Calculated properties

MACE-MPA-0 (machine-learned potential) gives orthorhombic Pb5Si3 (Amm2, No. 38) a volume of 33.0 Å³/atom.